Formula & Case & Theory & Remark & Surface stress along the cell's 6.37 Å edge (positive if tensile) [N/m] & Surface stress perpendicular to the cell's 6.37 Å edge (positive if tensile) [N/m] & Magnitude of the shear surface stress along the cell's 6.37 Å edge [N/m] \\
\hline
unsupported (0001) nanosheet of 10 cation layers taken from the wurtzite polymorph of GaN (P6_3mc) & 2×2 cell, with 3 × (F⁻ added on the positive face and H⁺ added on the negative face) per 35 Å² cell & r2SCAN+rVV10 & not checked against measurements & 1.24 & 1.24 & 0.00 \\